Computed values

r²SCAN+rVV10 with HSE06 band edges gives TaS$_{2}$(0001)/Bi$_{2}$Te$_{2}$S(0001) (remark: this method failed a lab check: a barrier's change between two metals on one substrate) an electron Schottky barrier of 0.21 eV and a hole Schottky barrier of -0.08 eV.
r²SCAN + SOC gives Ti₂MnNiPt₂Ga₂ in P-4m2, #115 a MAE/V of 0.52 MJ/m³ and a magnetocrystalline anisotropy (MCA) of 0.37 meV per magnetic atom.
r²SCAN gives BaLa2Rh in R3m a nearest-neighbour bond length d(La–Rh) of 2.87 Å and a nearest-neighbour bond length d(Ba–La) of 4.28 Å.
HSE06 predicts that the vacancy–silicon complex (V$_\text{O}$–Si$_\text{Al}$) in theta-alumina (remark: some electrons of Si_Al–v_O(-4) may be the host's own; Si_Al–v_O(-4) may not be converged) has a binding energy (Si$_\text{Al}$[−] + V$_\text{O}$[−] + 2 e⁻ → (Si$_\text{Al}$–V$_\text{O}$)[4−], positive = bound) of 1.47 eV.
r²SCAN gives the 193Ir Mössbauer spectrum of Hf5Ru4Ir in P4/mmm a Mössbauer quadrupole splitting of iridium of -1.15 mm/s, an Ir-site V$_{zz}$ of -7.46 ×10²¹ V/m² and an electric field gradient asymmetry η at the iridium nucleus of 0.00.
r²SCAN gives Ca2Ir3AuGa4 in P-4m2 an Au NQCC (absolute value) of 336 MHz and a highest ν$_{NQR}$(Au) of 168 MHz.
r²SCAN gives the 197Au Mössbauer spectrum of tetragonal AlIn$_{2}$AuBa in I4mm, No. 107 a Mössbauer quadrupole splitting of gold of -1.05 mm/s, an Au-site V$_{zz}$ of -9.94 ×10²¹ V/m² and an electric field gradient asymmetry η at the gold nucleus of 0.00.
r²SCAN predicts that LiAgIrF6 in C2/c has a magnitude of the spin contribution to the iridium magnetic moment in the presence of SOC of 0.03 μB and a total spin moment M$_{spin}$ with spin–orbit coupling (SOC) of 0.08 μB per formula unit.